DFT results

Task: estimate the r²SCAN result for the point defect Heᵢ in N2 Y1 Zr1 (R3̄m).
Answer: binding energy of one added He atom -3.03 eV, volume that one added He atom takes up 4.5 Å³ and change of the cell's net moment with one He atom added 0.00 μB

Q: What does r²SCAN give for the point defect Heᵢ in hafnium dioxide (Pca2₁)?
A: The binding energy of one added He atom is -1.81 eV, the volume that one added He atom takes up is 4.0 Å³ and the change of the cell's net moment with one He atom added is 0.00 μB.